DFT results

| Crystal | Symmetry | System | Method | Remark | Result |
|---|---|---|---|---|---|
| Pt2Ni(0001) surface | P-3m1 | 12.9 Å film | PBEsol | - | theoretical band gap 0.00 eV |
| WTaSe3Te | P3m1 | - | rev-vdW-DF2 | doubtful | N(E) within ~0.4 eV of EF 0.418 states/eV per atom |
| W2Ag | Fmmm | (010) surface, 8.9 Å film | PBE | - | theoretical band gap 0.00 eV |
| iron chromite | Fd-3m | neutral missing Fe atom, 28-atom cell | PBEsol | - | mean radial shift ⟨Δr⟩ of the defect's first neighbours (negative if inward) 0.093 angstrom; largest displacement of a host atom 0.094 angstrom |